First-principles data

Si(100)-(2×1):H with one H on each dimer atom, etch step (*Si)2(*SiH)SiH + Cl2(g) → (*Si)(*SiH)SiHCl + *SiCl (Cl2 breaking the Si-Si back bond), cell area 1.18 nm² by HSE06-D3(BJ)//r2SCAN+rVV10 (remark: r2SCAN+rVV10 missed its lab check on barriers; a lower path may exist; other bonds change too; the saddle covers only part of the step) -> activation barrier (from the adsorbed state) 0.67 eV, transition-state energy (relative to the separated reactants) 0.38 eV, reverse barrier 2.51 eV, overall barrier (largest rise from any state to a later one) 0.67 eV
amorphous SiO2 with 4.1 F per nm², reaction F* + SiMe3(NMe2) → NMe2* + SiMe3F (SiMe3(NMe2) = (dimethylamino)trimethylsilane), 1.45 nm² cell by HSE06-D3(BJ)//r2SCAN+rVV10 (remark: r2SCAN+rVV10 missed its lab check on barriers; one patch of a glass that a learned potential made; the slab has a lower form) -> activation barrier (from the adsorbed state) 1.23 eV, transition-state energy (relative to the separated reactants) 0.47 eV
bare Pt(111), reaction Ru(tmm)(CO)3 → C7H5O3Ru* + H* (by C-H scission; Ru(tmm)(CO)3 = tricarbonyl(trimethylenemethane)ruthenium), 1.07 nm² cell by r2SCAN+rVV10 (remark: this method missed its lab check on barriers; its electronic state is in doubt; the adsorbed molecule has a nearly broken bond) -> activation barrier (from the adsorbed state) 0.94 eV
otherwise H-covered Si(110), reaction BH3(g) → BH2* + H* (dissociative adsorption; BH2 goes to the Ge atom and H to the Si atom) at two bonded surface atoms (bare Si and bare Ge), 1.25 nm² cell by RPBE//r2SCAN+rVV10 (remark: r2SCAN+rVV10 missed its lab check on barriers) -> activation barrier (from the adsorbed state) 0.10 eV, transition-state energy (relative to the separated reactants) -0.93 eV, reverse barrier 0.30 eV
H-covered Ge(110) with one adatom bound to each topmost Ge, etch step (*Ge)(*GeH)2GeH + HF(g) + HF(g) → (*Ge)(*GeH)2GeF + HF(g) + H2(g) (HF replacing H, with a second HF as the proton's relay), in-plane cell area of 1.36 nm² by HSE06-D3(BJ)//r2SCAN+rVV10 with a ωB97M-V cluster correction (remark: r2SCAN+rVV10 missed its lab check on barriers) -> activation barrier (from the adsorbed state) 1.53 eV, transition-state energy (relative to the separated reactants) 1.10 eV, reverse barrier (from the adsorbed products) 1.88 eV
β-phase Si3N4 (0001) facet with areal densities [Si-H] = 6.0 nm⁻² and [NH] = 6.0 nm⁻², reaction Si-H* + HfCl4 → Si-HfCl3* + HCl, supercell area of 1.50 nm² by ωB97M-V//r2SCAN+rVV10 (remark: r2SCAN+rVV10 missed its lab check on barriers) -> activation barrier (from the adsorbed state) 2.45 eV, transition-state energy (relative to the separated reactants) 1.71 eV
clean (0001) surface of Ru, reaction Ru(EtCp)2 → C14H17Ru* + H* (dissociative adsorption), surface supercell of 1.01 nm² by r2SCAN+rVV10 (remark: this method missed its lab check on barriers; crowded by its periodic images) -> activation barrier (from the adsorbed state) 0.87 eV, transition-state energy (relative to the separated reactants) -0.92 eV, reverse barrier 0.81 eV, overall barrier (largest rise from any state to a later one) 0.87 eV
clean (100)-oriented TiN surface, reaction iPrOH → C3H7O* + H* (by C-H scission, on the surface's metal atoms; iPrOH = isopropanol), supercell area of 1.16 nm² by optB88-vdW//r2SCAN+rVV10 (remark: r2SCAN+rVV10 missed its lab check on barriers; its electronic state is in doubt) -> activation barrier (from the adsorbed state) 1.82 eV
hydroxylated (-111) surface of monoclinic HfO2, bearing 2.3 terminal and 2.3 bridging OH groups per square nanometre, reaction OH* + EtSH → SEt* + H2O (surface group's replacement), surface supercell of 1.31 nm² by RPBE//r2SCAN+rVV10 (remark: not checked against measurements; the barrier may be largely the molecule's release from another site) -> activation barrier (from the adsorbed state) 0.34 eV, transition-state energy (relative to the separated reactants) 0.27 eV, reverse barrier (from the adsorbed products) 0.27 eV, overall barrier (largest rise from any state to a later one, desorption included) 0.48 eV
hydrogen-passivated silicon (001) surface with 2×1 periodicity, reaction H* + H* → H2(g) (recombinative desorption) at neighbouring atoms of two dimers in one row (Si-H and Sn-H), surface supercell of 2.36 nm² by RPBE//r2SCAN+rVV10 (remark: r2SCAN+rVV10 missed its lab check on barriers) -> activation barrier 1.38 eV, reverse barrier (from the adsorbed products) 0.13 eV, overall barrier (largest rise from any state to a later one, desorption included) 1.38 eV
clean Si(001)-(2×1) with a single substitutional Ga in the top layer, at the nearest equivalent site not directly bonded to the reaction site, reaction Si2H6(g) → Si2H5* + H* (dissociative adsorption) at the two atoms of one dimer (bare Si and bare Si), surface supercell of 2.36 nm² by rev-vdW-DF2//r2SCAN+rVV10 (remark: r2SCAN+rVV10 missed its lab check on barriers) -> activation barrier (from the adsorbed state) 0.25 eV, transition-state energy (relative to the separated reactants) -0.30 eV, reverse barrier 2.03 eV, overall barrier (largest rise from any state to a later one) 0.25 eV
amorphous Al2O3 film surface with an areal OH density of 7.2/nm², reaction O-H* + SiPh(OMe)3 → O-SiPh(OMe)2* + MeOH (SiPh(OMe)3 = trimethoxy(phenyl)silane), supercell area of 2.22 nm² by ωB97M-V//r2SCAN+rVV10 (remark: r2SCAN+rVV10 missed its lab check on barriers; a higher saddle may lie on the way; a lower path may exist; an unconfirmed saddle; one patch of a glass that a learned potential made; the saddle may be that of another motion; the slab has a lower form) -> activation barrier (from the adsorbed state) 0.35 eV, transition-state energy (relative to the separated reactants) -1.44 eV